Calculated properties

Crystal, Functional, Remark, Result
cubic TaC (100) on top of α-Co2Si (100), r2SCAN+rVV10, -, work of separation per unit area 4.40 J m⁻²; minimum atom–atom distance between film and substrate 1.83 Å; contact potential difference Φ(film) − Φ(substrate) -0.427 eV
Pm-3m SrTl(100) on Fm-3m TaN(100), r2SCAN+rVV10, -, work of separation per unit area 1.33 J m⁻²; minimum atom–atom distance between film and substrate 2.55 Å; contact potential difference Φ(film) − Φ(substrate) 0.872 eV
"t-ZrO2 (001) on top of tetragonal CuGaS2 (110), fit 2", r2SCAN+rVV10, -, work of separation per unit area 1.10 J m⁻²; minimum atom–atom distance between film and substrate 1.88 Å; interfacial dipole energy -0.420 eV
rhombohedral Bi2Se3 (0001) on top of SnSe (010) (Cmcm), r2SCAN+rVV10, -, work of separation per unit area 0.330 J m⁻²; minimum atom–atom distance between film and substrate 3.28 Å; interfacial dipole energy 0.170 eV
"B1 ThSe (100) on top of cubic CdS (110), fit 2", r2SCAN+rVV10, this method failed a lab check: work of separation, work of separation per unit area 1.09 J m⁻²
"Fm-3m Yb(110) on F-43m BP(110), fit 3", r2SCAN+rVV10, this method failed a lab check: work of separation, work of separation per unit area 2.44 J m⁻²
trigonal Ag2BaS2 (10-11) on top of trigonal Mg3Sb2 (10-11), r2SCAN+rVV10, -, work of separation per unit area 0.944 J m⁻²; minimum atom–atom distance between film and substrate 2.50 Å; interfacial dipole energy -0.640 eV
face-centered cubic Pd (111) on top of hexagonal Al5C3N (0001), r2SCAN+rVV10, this method failed a lab check: work of separation, work of separation per unit area 2.17 J m⁻²
"tetragonal Nb3B2 (110) on top of fcc Cu (111), fit 3", r2SCAN+rVV10, -, work of separation per unit area 3.83 J m⁻²; minimum atom–atom distance between film and substrate 2.56 Å; contact potential difference Φ(film) − Φ(substrate) -0.144 eV
Imma BaAg2(011) on Pm-3m NdB6(111), r2SCAN+rVV10, -, work of separation per unit area 1.14 J m⁻²; minimum atom–atom distance between film and substrate 2.33 Å; contact potential difference Φ(film) − Φ(substrate) -1.79 eV
Pnma La2TiO5(100) on I-42d CuInSe2(110), r2SCAN+rVV10, -, work of separation per unit area 1.26 J m⁻²; minimum atom–atom distance between film and substrate 1.96 Å; interfacial dipole energy -0.967 eV
monoclinic As2Te3 (001) on top of tetragonal LaOF (101), r2SCAN+rVV10, -, work of separation per unit area 0.376 J m⁻²; minimum atom–atom distance between film and substrate 2.79 Å; interfacial dipole energy 0.370 eV
tetragonal Rb2HgO2 (001) on top of monoclinic Ga2Se3 (010), r2SCAN+rVV10, -, work of separation per unit area 0.211 J m⁻²; minimum atom–atom distance between film and substrate 3.43 Å; interfacial dipole energy -1.33 eV
Au (111)–TaC (110) (rock salt type) interface, r2SCAN+rVV10, -, interface separation energy 3.16 J m⁻²; work of adhesion (lesser of the work of separation and twice the metal surface energy) 2.45 J m⁻²; contact angle 0 °; interface spacing 2.19 Å
cubic Rb2PbCl6 (110) on top of tetragonal CuGaS2 (110), r2SCAN+rVV10, -, work of separation per unit area 0.637 J m⁻²; minimum atom–atom distance between film and substrate 2.19 Å; interfacial dipole energy 1.04 eV
zinc-blende BN (110) on top of rhombohedral Bi2Se3 (0001), r2SCAN+rVV10, -, work of separation per unit area 0.348 J m⁻²; minimum atom–atom distance between film and substrate 3.12 Å; interfacial dipole energy 0.207 eV
rhombohedral Sr3P2O8 (0001) on top of hexagonal MoTe2 (0001), r2SCAN+rVV10, -, work of separation per unit area 0.315 J m⁻²; minimum atom–atom distance between film and substrate 3.36 Å; interfacial dipole energy -0.377 eV
3C-Ag (110) on top of orthorhombic Ag2BaSnS4 (100), r2SCAN+rVV10, this method failed a lab check: work of separation, work of separation per unit area 0.864 J m⁻²
cubic BaZrO3 (100) on top of cubic GaP (110), r2SCAN+rVV10, -, work of separation per unit area 0.687 J m⁻²; minimum atom–atom distance between film and substrate 1.89 Å; interfacial dipole energy -1.27 eV
"bct In (110) on top of hexagonal Hf5Si3 (0001), fit 4", r2SCAN+rVV10, -, work of separation per unit area 2.49 J m⁻²; minimum atom–atom distance between film and substrate 2.72 Å; contact potential difference Φ(film) − Φ(substrate) 0.950 eV
"P6/mmm TaB2(0001) on F-43m InP(111)B, fit 2", r2SCAN+rVV10, this method failed a lab check: work of separation, work of separation per unit area 3.57 J m⁻²
face-centered cubic Pd (100) on top of cubic CdSe (100), r2SCAN+rVV10, this method failed a lab check: work of separation, work of separation per unit area 2.46 J m⁻²
rhombohedral MgPSe3 (0001) on top of cubic Mg2Sn (111), r2SCAN+rVV10, -, work of separation per unit area 0.421 J m⁻²; minimum atom–atom distance between film and substrate 2.63 Å; interfacial dipole energy 0.954 eV
cubic Ir (100) on top of cubic InAs (100), r2SCAN+rVV10, this method failed a lab check: work of separation, work of separation per unit area 3.80 J m⁻²